Simulation summary

[r2SCAN meta-GGA] Sr3Mg3N4 (space group #10), neutral magnesium vacancy (V_{Mg}) (10-fold site), calculated in a cell of 30 atoms (remark: doubtful): density of states within about 0.4 eV of the Fermi level = 0.330 states/eV per atom
[TPSS] Mn3Ir2Al3 (space group P-6m2): density of states within about 0.4 eV of the Fermi level = 0.481 states/eV per atom, largest spin moment on one atom = 3.580 μB